{"formula": "Ti3Au5", "sg": "P4/mmm", "case": "+2.25% shear strain between [001] and [100]", "xc": "DFT (PBEsol)", "remark": "doubtful: the run may have ended in a false, metastable or unconverged electronic or spin state", "net magnetic moment [μB per atom]": 0.00}
{"formula": "nickel antimonate (NiSb₂O₆)", "sg": "Cmmm, No. 65", "xc": "r2SCAN meta-GGA", "net magnetic moment [μB per atom]": 0.22}
{"formula": "Co4 Pd1 Pt3", "sg": "P4mm, No. 99", "case": "FM state", "xc": "DFT-LDA", "net magnetic moment [μB per atom]": 1.04}
{"formula": "TiV2NbO8", "sg": "P2/m", "case": "at 2.5 GPa", "xc": "r2SCAN meta-GGA", "net magnetic moment [μB per atom]": 0.25}
{"formula": "B1 C3 Co8", "sg": "C2/m, No. 12", "case": "spins antiparallel between neighbouring (010) planes", "xc": "DFT (PBEsol)", "remark": "doubtful", "net magnetic moment [μB per atom]": 0.06}
{"formula": "Mn1 Pd4 Sc5", "sg": "P4/mmm, No. 123", "case": "FM state", "xc": "WC", "net magnetic moment [μB per atom]": 0.10}
{"formula": "Ce1 Ni1 Rh1 Sb1 Sn1", "sg": "P4/nmm, No. 129", "xc": "r2SCAN meta-GGA", "remark": "doubtful: the cell isn't fully relaxed", "net magnetic moment [μB per atom]": 0.25}
{"formula": "C2 Cr2 Hf3 N3", "sg": "R3m, No. 160", "xc": "r2SCAN meta-GGA", "net magnetic moment [μB per atom]": 0.44}